[r2SCAN] YInSc₂Al₂N₆ (space group #8), [001], [010] shear strain component = +1.5% (remark: without LO-TO splitting): maximum zone-center phonon frequency (no LO-TO splitting) = 689 cm⁻¹